Computed values

triclinic AlGa7N5As3 (No. 1), Cd-for-Ga substitution (Cd(Ga)) (site 7 of 7), 1 in 14
functional: r2SCAN
remark: doubtful
substitution energy: -0.32 eV

orthorhombic Al3Zn4La2Si (No. 21), Ga-for-Zn substitution (Ga(Zn)) (site 2 of 3), 1 in 12
functional: vdW-DF2
remark: doubtful: it includes the strain energy of another functional's geometry
substitution energy: 0.00 eV

monoclinic Bi3RhMn (No. 12), Zn-for-Mn substitution (Zn(Mn)) (10-fold site), 1 in 6
functional: PET-OMat-S (machine-learned potential)
substitution energy: -0.65 eV

AlSb (F-43m), Li substituting for Al, 1 in 27
functional: PBEsol
remark: doubtful
substitution energy: 0.90 eV